AlRh(210) surface [Pm-3m], outer planes as cut: Rh/Al/Rh/Al at depths of 0.0/0.7/1.3/2.0 Å by r2SCAN+rVV10//rev-vdW-DF2 (remark: not checked against measurements) → surface formation energy (at mid-range chemical potentials) 2.9 J/m²
a free-standing (011) film of 8 cation layers cut from monoclinic (P21/c) HfO2, with 5 H2O taken up on each face per 37 Å² cell by r2SCAN on r2SCAN+rVV10 geometries (remark: the same calculation in r2SCAN+rVV10 missed its lab check) → surface formation energy (mean of both faces, relative to the crystal and free H2O at 0 K) -0.8 J/m², E<sub>ads</sub> per H<sub>2</sub>O on the clean slab (negative if exothermic) -1.184 eV
free-standing (001) slab of monoclinic (P21/c) Hf<sub>0.5</sub>Zr<sub>0.5</sub>O<sub>2</sub> with 6 cation layers, 4 H<sub>2</sub>O adsorbed on each side of the slab per 27 Å² cell, alternating Hf and Zr cation planes by r2SCAN+rVV10 (remark: this method missed its lab check) → surface formation energy (mean of both faces, relative to the crystal and free H2O at 0 K) -1.0 J/m², E<sub>ads</sub> per H<sub>2</sub>O on the clean slab (negative if exothermic) -1.221 eV
a free-standing (101) film of 5 cation layers cut from tetragonal (P42/nmc) ZrO2, indexed on a 3.6 × 3.6 × 5.2 Å cell, with 6 H2O taken up on each face per 45 Å² cell by r2SCAN+rVV10 (remark: this method missed its lab check) → surface formation energy (mean of both faces, relative to the crystal and free H2O at 0 K) -0.9 J/m², E<sub>ads</sub> per H<sub>2</sub>O on the clean slab (negative if exothermic) -1.100 eV